Simulation summary

Ca3Cu2Sb4Zn2 (space group P-3m1), point defect Zn_Sb^0 (4-fold site), 44-atom cell, from the pure elements by r2SCAN+D3(BJ) → defect formation energy 1.94 eV